r²SCAN run on a-InGaZnO (In:Ga:Zn = 1:4:1), O atom (bonded to 3 Ga; 2.84 Å from the defect) at an O vacancy holding one H (charge -1; as H on metal; the missing O was bonded to 1 In, 2 Ga and 1 Zn; nearest metals Ga at 1.7 Å, Zn at 2.1 Å, In at 2.3 Å, Ga at 2.6 Å and Ga at 3.4 Å) (remark: such values missed their lab check; a learned potential made the glass; metals trap two of the electrons, and in HSE06 such forms are almost never as stable as charge +1; includes a lasting rearrangement of the glass) finished: NQCC C_Q for ¹⁷O = 5.52 MHz, asymmetry parameter η of the electric field gradient tensor = 0.24
LAK on r²SCAN geometries run on a-InGaZnO (In:Ga:Zn = 5:1:6), O atom (bonded to 1 In and 2 Zn; 3.64 Å from the defect) at interstitial H (charge -1; as a hydroxyl; nearest metals Zn at 2.5 Å, Zn at 2.6 Å, Ga at 2.6 Å, Zn at 2.7 Å and Zn at 3.0 Å) (remark: such values missed their lab check; a learned potential made the glass; it may ionize in a larger cell; metals trap two of the electrons, and in HSE06 such forms are almost never as stable as charge +1; includes a lasting rearrangement of the glass) finished: NQCC C_Q for ¹⁷O = 3.57 MHz
LAK on r²SCAN geometries run on amorphous In-Zn oxide (In:Zn = 1:5), O atom (bonded to 1 In and 3 Zn; 3.23 Å from the defect) at an O vacancy holding one H (charge +1; as H on metal; the missing O was bonded to 4 Zn; nearest metals Zn at 1.9 Å, Zn at 2.0 Å, Zn at 2.2 Å, Zn at 2.3 Å and Zn at 2.7 Å) (remark: such values missed their lab check; a learned potential made the glass) finished: NQCC C_Q for ¹⁷O = 2.04 MHz
r²SCAN run on a-InGaZnO (In:Ga:Zn = 3:2:1), O atom (bonded to 2 Ga and 1 Zn; 3.10 Å from the defect) at interstitial H (charge -1; as a hydroxyl; nearest metals Zn at 2.4 Å, Zn at 2.6 Å, Ga at 2.7 Å, In at 2.7 Å and In at 3.0 Å) (remark: such values missed their lab check; a learned potential made the glass; metals trap two of the electrons, and in HSE06 such forms are almost never as stable as charge +1; includes a lasting rearrangement of the glass) finished: NQCC C_Q for ¹⁷O = 5.59 MHz, asymmetry parameter η of the electric field gradient tensor = 0.48
LAK on r²SCAN geometries run on a-InGaZnO (In:Ga:Zn = 2:3:1), O atom (bonded to 1 In and 2 Ga; 4.00 Å from the defect) at an O vacancy holding one H (charge +1; as H on metal; the missing O was bonded to 1 In, 1 Ga and 1 Zn; nearest metals In at 1.7 Å, Zn at 2.1 Å, Ga at 2.4 Å, In at 3.2 Å and In at 3.4 Å) (remark: such values missed their lab check; a learned potential made the glass; includes a lasting rearrangement of the glass) finished: NQCC C_Q for ¹⁷O = 3.74 MHz
HSE06 on r²SCAN geometries run on amorphous In-Zn oxide (In:Zn = 2:1), O atom (bonded to 4 In; 2.79 Å from the defect) at an O vacancy holding two H (charge +2; as one H on metal and a hydroxyl; the missing O was bonded to 4 In; nearest metals In at 2.1 Å, In at 2.3 Å, In at 2.3 Å, In at 2.7 Å and Zn at 3.7 Å) (remark: such values missed their lab check; a learned potential made the glass) finished: NQCC C_Q for ¹⁷O = 3.35 MHz
r²SCAN run on a-InGaZnO (In:Ga:Zn = 2:1:2), O atom (bonded to 2 In and 1 Ga at 1.83 to 2.15 Å) (the lower in coupling of 2 such), non-defective cell, melt-quench realization 7 (remark: such values missed their lab check; a learned potential made the glass) finished: NQCC C_Q for ¹⁷O = 4.27 MHz, asymmetry parameter η of the electric field gradient tensor = 0.63
HSE06 on r²SCAN geometries run on amorphous In-Ga oxide (In:Ga = 1:1), O atom (bonded to 4 In at 2.11 to 2.33 Å), defect-free, quenched sample 8 (remark: such values missed their lab check; a learned potential made the glass) finished: NQCC C_Q for ¹⁷O = -1.73 MHz
HSE06 on r²SCAN geometries run on amorphous In-Ga-Zn oxide (In:Ga:Zn = 3:1:1), O atom (bonded to 2 In and 1 Ga at 1.93 to 2.19 Å), defect-free, quenched sample 7 (remark: such values missed their lab check; a learned potential made the glass) finished: NQCC C_Q for ¹⁷O = 4.57 MHz
HSE06 on r²SCAN geometries run on a-InGaZnO (In:Ga:Zn = 1:2:1), O atom (bonded to 1 In, 1 Ga and 1 Zn at 1.81 to 2.19 Å), non-defective cell, melt-quench realization 7 (remark: such values missed their lab check; a learned potential made the glass) finished: NQCC C_Q for ¹⁷O = 5.40 MHz
HSE06 on r²SCAN geometries run on amorphous Ga-Zn oxide (Ga:Zn = 1:2), O atom (bonded to 1 Ga and 2 Zn; to 2 Ga and 2 Zn without the defect; 2.01 Å from the defect) at an O vacancy (charge +2; the missing O was bonded to 3 Zn; nearest metals Zn at 2.1 Å, Zn at 2.7 Å, Zn at 2.7 Å, Ga at 3.2 Å and Zn at 3.3 Å) (remark: such values missed their lab check; a learned potential made the glass; includes a lasting rearrangement of the glass) finished: NQCC C_Q for ¹⁷O = 5.71 MHz
HSE06 on r²SCAN geometries run on amorphous In-Ga-Zn oxide (In:Ga:Zn = 4:1:1), O atom (bonded to 4 In; 3.92 Å from the defect) at an O vacancy holding one H (charge +1; as H on metal; the missing O was bonded to 3 In; nearest metals In at 2.1 Å, In at 2.2 Å, In at 2.9 Å, In at 3.7 Å and In at 3.7 Å) (remark: such values missed their lab check; a learned potential made the glass) finished: NQCC C_Q for ¹⁷O = 4.71 MHz